DFT results

At the r2SCAN+SOC level, v_{Cu}[0] (9-fold site) in tetragonal AlCu2Ag (P4mm) (32-atom supercell, referenced to the pure elements) shows a formation energy of 0.69 eV.